compound; space group; system; method; result
hexagonal La2O3; P-3m1; F_O-v_O, charge -1, spin 1, on the O site with 6 La at a mean 2.73 Å and the O site with 4 La at a mean 2.39 Å, about Cs symmetry, nucleus: La with 6 O at 2.31 to 2.75 Å and 1 F at 2.93 Å, 3.71 Å from the atom with the most spin; PBEsol on HSE06 geometries; site spin magnetisation (Voronoi-cell integration) 0.105 electrons
β-Si3N4; P6_3/m; Ir_i defect, charge +2, spin 1/2, about Ci symmetry, nucleus: Si with 4 N at 1.71 to 1.78 Å, 2.8 Å from the atom with the most spin, mean of 2 alike; r2SCAN on HSE06 geometries; site spin magnetisation (Voronoi-cell integration) 0.000 electrons
baddeleyite (ZrO2); -; Sc_Zr-Ta_Zr, charge -1, spin 1/2, about C1 symmetry, nucleus: Zr with 7 O at 2.06 to 2.26 Å, 3.47 Å from the atom with the most spin; HSE06; "site spin magnetisation (Voronoi-cell integration) 0.013 electrons; Ns↑ − Ns↓ in the atom's PAW sphere 0.002 electrons; d-orbital spin population in the atom's PAW sphere 0.009 electrons"
Si-I; -; Au_Si-Na_i, charge -1, spin 1/2, about C1 symmetry, nucleus: Si with 3 Si at 2.32 to 2.40 Å, 1 Au at 2.46 Å and 1 Na at 2.76 Å, 3.85 Å from the atom with the most spin; PBEsol on HSE06 geometries; site spin magnetisation (Voronoi-cell integration) 0.067 electrons